DFT results

formula	symmetry	method	result
Be4TeSe3	I-42m	r2SCAN	optical dielectric constant calculated with r2SCAN 6.00
TcNbO4	I41md	r2SCAN	maximum atomic magnetic moment μ_max 1.02 Bohr magnetons; magnetisation μ0M 0.00 T
MgRb2O2	Ibam	HSE06	theoretical Eg 4.1 eV
rocksalt TlCl	-	r2SCAN+rVV10	magnetic moment per atom 0.0 Bohr magnetons per atom